First-principles data

Calculations on a substitutional Ta impurity at the Sc site (TaSc) (8-fold site) in Sc5Si3 in P63/mcm (1 in 30) with optB88-vdW (remark: doubtful: it includes the strain energy of another functional's geometry) yield an energy of substitution of 0.78 eV.

With LDA, we obtain for Sn3RuY(100) in I4mm (9.3 Å film) (remark: doubtful: the cells may differ in a second way, such as a distortion that only some of them made, so their differences needn't come from the stated change) a density of electronic states g(E) within roughly 0.2 eV on either side of the Fermi level of 0.579 states/eV per atom.

With PBEsol, we obtain for TiSiC2(11-20) in P3m1 (6.5 Å film) a γ_surf of 2.09 J m⁻².

Calculations on Hg2NaRbBr6(11-20) in R-3 (7.1 Å film) with HSE12s+SOC (remark: doubtful: the cells may differ in a second way, such as a distortion that only some of them made, so their differences needn't come from the stated change) yield a computed direct gap E_g,dir of 3.807 eV.